First-principles data

crystal & symmetry & case & theory & E_vac − E_CBM [eV] \\
\hline
Y2SSeH2 & P-3m1 & (11-20) facet, 7.5-Å-thick slab & SG4 & 3.06 \\